## clean Al(111), ordered monolayer of the phosphonic acid C10H6F17O3P (R-PO(OH)2 → RPO3H* + ½ H2, R = 1H,1H,2H,2H-perfluorodecyl)
BEEF-vdW on rev-vdW-DF2 geometries results
remark: this kind of calculation missed its lab check
packing density with the lowest energy per molecule (out of 2.42, 2.9 and 3.63): 2.90 molecules/nm²

## bare Au(111), ordered monolayer of the carboxylic acid C12H22O2 (R-COOH → RCOO* + ½ H2, R = undec-10-enyl)
optB88-vdW on rev-vdW-DF2 geometries results
remark: this kind of calculation missed its lab check; without the herringbone reconstruction
packing density with the lowest energy per molecule (out of 3.92, 4.58 and 5.49): 5.49 molecules/nm²

## clean Ni(111), ordered monolayer of the amine C12H27N (R-NH2 → RNH2*, R = dodecyl)
BEEF-vdW on rev-vdW-DF2 geometries results
remark: this kind of calculation missed its lab check
packing density with the lowest energy per molecule (out of 3.85, 4.81 and 5.5): 4.81 molecules/nm²

## bare m-HfO₂(001) surface, ordered monolayer of the carboxylic acid C12H24O3 (R-COOH → RCOO* + H*, R = 11-hydroxyundecyl, H* on a surface anion)
BEEF-vdW on rev-vdW-DF2 geometries results
remark: this kind of calculation missed its lab check; at one density or more, includes a rearrangement of the surface
packing density with the lowest energy per molecule (out of 2.53 and 3.79): 2.53 molecules/nm²

## bare Ag(111), ordered monolayer of C6H6O (R-OH → RO* + ½ H2, R = phenyl)
r²SCAN+rVV10 on rev-vdW-DF2 geometries results
remark: this kind of calculation missed its lab check
packing density with the lowest energy per molecule (out of 3.47, 3.97 and 4.63): 3.97 molecules/nm²

## clean TiC(100) surface, ordered monolayer of the carboxylic acid C7H6O2 (R-COOH → RCOO* + ½ H2, R = phenyl)
BEEF-vdW on rev-vdW-DF2 geometries results
remark: this kind of calculation missed its lab check
packing density with the lowest energy per molecule (out of 3.06, 3.57 and 4.29): 4.29 molecules/nm²

## clean Re(0001), ordered monolayer of the carboxylic acid C11H5F17O2 (R-COOH → RCOO* + ½ H2, R = 1H,1H,2H,2H-perfluorodecyl)
r²SCAN+rVV10 on rev-vdW-DF2 geometries results
remark: this kind of calculation missed its lab check
packing density with the lowest energy per molecule (out of 2.54, 3.05 and 3.81): 3.81 molecules/nm²

## bare monoclinic ZrO2(-111), ordered monolayer of the phosphonic acid C6H6F9O3P (R-PO(OH)2 → RPO3H* + H*, R = 1H,1H,2H,2H-perfluorohexyl, H* on a surface anion)
BEEF-vdW on rev-vdW-DF2 geometries results
remark: this kind of calculation missed its lab check; at one density or more, protons moved, so the layer isn't quite the equation's product
packing density with the lowest energy per molecule (out of 2.25 and 3.38): 2.25 molecules/nm²

## hexagonal 4H-SiC(0001) with one OH per top-layer Si, ordered monolayer of the aminosilane C15H36N2Si (O-H* + R-SiMe2(NMe2) → O-SiMe2R* + HNMe2, R = 11-aminoundecyl)
rev-vdW-DF2 results
remark: this kind of calculation missed its lab check; on the hexagonally stacked one of this polytype's two terraces
packing density with the lowest energy per molecule (out of 2.04, 2.44 and 3.05): 2.04 molecules/nm²

## pristine (110) surface of rutile TiO₂, ordered monolayer of the carboxylic acid C13H23F3O2 (R-COOH → RCOO* + H*, R = 12,12,12-trifluorododecyl, H* on a surface anion)
optB88-vdW on rev-vdW-DF2 geometries results
remark: this kind of calculation missed its lab check; sensitive to the slab's thickness; at one density or more, not every molecule is bonded to the surface; at one density or more, protons moved, so the layer isn't quite the equation's product
packing density with the lowest energy per molecule (out of 2.61, 3.49 and 3.92): 2.61 molecules/nm²

## clean RuAl(110) surface, ordered monolayer of the carboxylic acid C7H5F9O2 (R-COOH → RCOO* + ½ H2, R = 1H,1H,2H,2H-perfluorohexyl)
r²SCAN+rVV10 on rev-vdW-DF2 geometries results
remark: this kind of calculation missed its lab check; r2SCAN+rVV10's magnetism here may be an artefact
packing density with the lowest energy per molecule (out of 2.28, 2.66 and 3.19): 3.19 molecules/nm²

## bare α-Al2O3(0001), ordered monolayer of the thiol C7H8S (R-SH → RS* + H*, R = benzyl, H* on a surface anion)
optB88-vdW on rev-vdW-DF2 geometries results
remark: this kind of calculation missed its lab check
packing density with the lowest energy per molecule (out of 2.56, 3.41 and 5.11): 2.56 molecules/nm²

## bare CoSi2(111), ending in a Si-Co-Si trilayer, ordered monolayer of the amine C4H11N (R-NH2 → RNH2*, R = butyl)
rev-vdW-DF2 results
remark: this kind of calculation missed its lab check; at one density or more, not every molecule is bonded to the surface
packing density with the lowest energy per molecule (out of 3.28, 4.1 and 5.47): 3.28 molecules/nm²

## clean Pd(111), ordered monolayer of the amine C18H39N (R-NH2 → RNH2*, R = octadecyl)
BEEF-vdW on rev-vdW-DF2 geometries results
remark: this kind of calculation missed its lab check; r2SCAN+rVV10's magnetism here may be an artefact
packing density with the lowest energy per molecule (out of 3.81, 4.36 and 5.09): 3.81 molecules/nm²

## clean NiAl(110) surface, ordered monolayer of the phosphonic acid C12H27O3P (R-PO(OH)2 → RPO3H* + ½ H2, R = dodecyl)
BEEF-vdW on rev-vdW-DF2 geometries results
remark: this kind of calculation missed its lab check
packing density with the lowest energy per molecule (out of 3.46 and 4.33): 4.33 molecules/nm²

## clean Ir(111), ordered monolayer of the alkyne C10H18 (R-C≡CH → RCC* + ½ H2, R = octyl)
BEEF-vdW on rev-vdW-DF2 geometries results
remark: this kind of calculation missed its lab check
packing density with the lowest energy per molecule (out of 3.93, 4.49 and 5.24): 3.93 molecules/nm²

## clean Nb(110), ordered monolayer of the thiol C12H26S (R-SH → RS* + ½ H2, R = dodecyl)
rev-vdW-DF2 results
remark: this kind of calculation missed its lab check
packing density with the lowest energy per molecule (out of 3.72, 4.34 and 5.21): 4.34 molecules/nm²

## bare Co(0001), ordered monolayer of the phosphonic acid C18H39O3P (R-PO(OH)2 → RPO3* + H2, R = octadecyl)
optB88-vdW on rev-vdW-DF2 geometries results
remark: this kind of calculation missed its lab check
packing density with the lowest energy per molecule (out of 3.17, 3.81 and 4.76): 4.76 molecules/nm²

## clean Ta(110), ordered monolayer of the phosphonic acid C10H6F17O3P (R-PO(OH)2 → RPO3* + H2, R = 1H,1H,2H,2H-perfluorodecyl)
r²SCAN+rVV10 on rev-vdW-DF2 geometries results
remark: this kind of calculation missed its lab check
packing density with the lowest energy per molecule (out of 2.61, 3.26 and 3.72): 3.26 molecules/nm²

## clean Mo(110), ordered monolayer of C6H6O (R-OH → RO* + ½ H2, R = phenyl)
optB88-vdW on rev-vdW-DF2 geometries results
remark: this kind of calculation missed its lab check; at one density or more, a ring has leant over, and binds through its carbons
packing density with the lowest energy per molecule (out of 3.58, 4.09 and 4.77): 4.77 molecules/nm²

## clean Ti(0001), ordered monolayer of the thiol C18H38S (R-SH → RS* + ½ H2, R = octadecyl)
optB88-vdW on rev-vdW-DF2 geometries results
remark: this kind of calculation missed its lab check; r2SCAN+rVV10's magnetism here may be an artefact; at one density or more, without spin, though the layer may be magnetic
packing density with the lowest energy per molecule (out of 3.85, 4.49 and 5.39): 3.85 molecules/nm²

## bare TiN(100), ordered monolayer of the sulfonic acid C18H38O3S (R-SO3H → RSO3* + ½ H2, R = octadecyl)
rev-vdW-DF2 results
remark: this kind of calculation missed its lab check
packing density with the lowest energy per molecule (out of 3.2, 3.74 and 4.48): 4.48 molecules/nm²

## bare AlN(10-10), ordered monolayer of the thiol C11H24S (R-SH → RS* + H*, R = undecyl, H* on a surface anion)
r²SCAN+rVV10 on rev-vdW-DF2 geometries results
remark: this kind of calculation missed its lab check
packing density with the lowest energy per molecule (out of 2.59, 3.24 and 4.32): 2.59 molecules/nm²

## bare Rh(111), ordered monolayer of the sulfonic acid C8H18O3S (R-SO3H → RSO3* + ½ H2, R = octyl)
optB88-vdW on rev-vdW-DF2 geometries results
remark: this kind of calculation missed its lab check
packing density with the lowest energy per molecule (out of 3.22, 4.02 and 4.6): 4.60 molecules/nm²